Simulation summary

At the DFT-PBEsol level, w-AlN:La with La at 16.7% of cation sites (σ = 0, Al$_{40}$La$_8$N$_{48}$ SQS (one configuration), homogeneous P reversal, wurtzite → h-BN-like → inverted wurtzite) (remark: not checked against measurements) shows an activation barrier for ferroelectric switching of 277.6 meV per formula unit, an E$_{reversed}$ − E$_{initial}$ (dopants fixed in place) of 10.5 meV per formula unit and a spontaneous polarization P$_s$ (half the switched charge along c) of 121.1 μC/cm2. At the HSE06 ΔSCF on r2SCAN+rVV10 geometries level, an O atom (bonded to 2 H, and to Al of the surface; donating an H bond to F) of intact adsorbed H2O on am-Al$_2$O$_3$ with a surface F concentration of 7.2 at./nm² (adsorbate coverage of 0.90 per nm²) (remark: not checked against measurements; one small patch, and a learned potential made the glass; the surface is metastable, as it has a lower form; a bond of the surface opens) shows a XPS chemical shift of O 1s vs. O bonded to 2 H in H$_2$O(g) of 1.83 eV. According to PBE0-D3(BJ)//ωB97X-D3(BJ), the gas-phase ion-pair formation e⁻ + Mg(OH)(OMe) → Mg(OMe)⁺ + OH⁻ + e⁻ (remark: not checked against measurements) has a thermodynamic energy threshold E$_{thr}$ at 0 K of 10.30 eV. At the a collision-limit estimate on ωB97M-V//PBE0-D3(BJ) level, the gas-phase reaction Nb(iBu)F4 → NbF4 + iBu (remark: not checked against measurements) shows an upper bound on log10(k∞/s⁻¹) at 200 °C of -4.4, an upper bound on log10(k∞/s⁻¹) at 300 °C of -0.1 and an upper bound on log10(k∞/s⁻¹) at 400 °C of 2.9.